Simulation summary

## amorphous SiO2 with 4.1 OH per nm², reaction OH* + MeSO3H → O3SMe* + H2O (surface group's replacement), 1.45 nm² cell
r2SCAN+rVV10 results
remark: not checked against measurements; one patch of a glass that a learned potential made
pre-reaction adsorption energy, negative when bound: -1.13 eV
reaction energy from separated reactants to separated products: -0.38 eV
reaction energy at the most stable site found, from separated reactants to separated products: -0.46 eV
E(adsorbed products) − E(separated reactants), before desorption: -0.97 eV
desorption energy of the gas-phase product: 0.59 eV

## otherwise H-saturated Si(111), reaction SiHCl3(g) → SiCl3* + H* (dissociative adsorption) at two neighbouring top atoms (bare Si and bare Si), in-plane supercell area 1.15 nm²
HSE06-D3(BJ)//r2SCAN+rVV10 results
remark: not checked against measurements
pre-reaction adsorption energy, negative when bound: -0.53 eV
reaction energy with the separated reactants as the zero of energy, to the product: -2.84 eV